First-principles data

Crystal	Symmetry	Theory	Result
tetragonal ZrIrPtZn	I4̄m2	GGA-PBEsol	lowest optical phonon at the zone centre (negative if imaginary) 122.6 cm⁻¹; resistivity from phonons at 300 K (in the basal plane) 21.06 μΩ cm; resistivity from phonons at 300 K (along c) 4.066 μΩ cm; electron-phonon coupling constant λ 0.219; electrons' mean free path at 300 K 15.24 nm
rhombohedral Ca₂Y₄SO₇	R3m	r2SCAN+D3(BJ)-ATM	lowest optical phonon at the zone centre (negative if imaginary) 75.48 cm⁻¹; mean electronic relative permittivity 3.774; long-wavelength refractive index (mean over directions) 1.943; birefringence (extraordinary less ordinary index) 0.021